Computed values

A neutral vacancy on the Ti sublattice (13-fold site) in Ti6IrGe2 (#189) (27-atom cell) was studied in DFT-r2SCAN, where its electronic DOS in a window of about ±0.4 eV centered on the Fermi energy equals 1.023 states/eV per atom.